Computed values

Compound; Symmetry; Case; Functional; Computed smallest direct gap [eV]
KTaO2S; P4/mmm; at 15 GPa; PBE; 1.016